Simulation summary

Crystal & Symmetry & Method & Maximum local magnetic moment [Bohr magnetons] & Spontaneous magnetization [T] & Absolute DOS spin polarization at E_F [%] & Energetic preference for ferromagnetism over the lowest-lying alternative ordering [meV per magnetic atom] \\
\hline
V2SnC MAX phase & P63/mmc & r²SCAN & 0.29 & 0.00 & 0.0 & -1 \\